fcc palladium, (0 0 1) slab, d_slab = 7.8 Å / DFT-PBEsol / surface formation energy: 1.9 J m⁻² [lab value: Pd (fcc, Fm-3m): mean surface energy 2.1 J/m²]
Ga2Al3P3As2 (Cm) / PET-OMAD-S (machine-learned potential) / enthalpy of formation: -0.4 eV atom⁻¹
tungsten(IV) sulfide, nanosheet / DFT (r2SCAN) / calculated E_gap: 1.9 eV
bronze-phase titanium(IV) oxide / DFT (r2SCAN) (remark: doubtful: it includes the strain energy of another functional's geometry) / enthalpy of formation: -3.3 eV atom⁻¹ [lab value: TiO2 (phase not stated): formation enthalpy -939.7 kJ/mol (298.15 K)]
indium monoantimonide, slab cut parallel to the (110) plane, thickness ~9 Å, As replacing the outermost Sb atoms / PBE+D2 / ionization potential: 4.7 eV
LiBGeO4 (I-4), (100) surface, 6.8 Å film / DFT-PBE / calculated E_gap: 3.4 eV
ordered PdTe0.5Se1.5 (P21), nanosheet, 1 monolayer / HSEsol (remark: doubtful) / ionization potential: 5.9 eV
K2TaNbO6 (P4/mmm), V_O[0] (next to 2 Ta), 30 atoms per supercell, pure elements as reference / MACE-MPA-0 (machine-learned potential) / formation enthalpy: 5.1 eV
zinc-blende indium monophosphide, V_In[0], in the indium-rich limit, using a cell of 32 atoms / MACE-MPA-0 (machine-learned potential) / formation enthalpy: 2.7 eV
GaAl3P2Sb2 (R3m) / PET-OMAD-S+D3(BJ) (machine-learned potential) / enthalpy of formation: -0.2 eV atom⁻¹
Mg5In (P-62m), (10-10) slab, d_slab = 4.8 Å / DFT-PBE / average nearest-neighbour interatomic distance: 3.118 Å / slab thickness d between the centres of the outermost atoms: 3.179 Å / shortest interatomic distance: 3.105 Å
TaNb2N3 (P-62m) / r²SCAN+rVV10 / density of states N(E) averaged over approximately EF ± 0.4 eV: 0.172 states/eV per atom
titanium orthosilicate (Cmmm) / DFT-PBEsol / cell parameter a: 6.239 Å / cell parameter along the b axis: 6.294 Å / c: 2.786 Å
TiRuIrAl (Cmm2), Ir_Ti[0], (110) biaxial strain ε = +3.6%, 32-atom cell, relative to the pure elements / SevenNet-l3i5 (machine-learned potential) / formation enthalpy: 1.7 eV
AgAl (P-6m2), (11-20) slab, d_slab = 7.4 Å / DFT (LDA) (remark: doubtful) / density of states N(E) averaged over approximately EF ± 0.2 eV: 0.322 states/eV per atom
ordered Zn0.75Cd0.25As2 (C222), V_Zn[0] (site 2 of 2), 24 atoms per supercell, pure elements as reference / PET-OMat-S (machine-learned potential) / formation enthalpy: 1.0 eV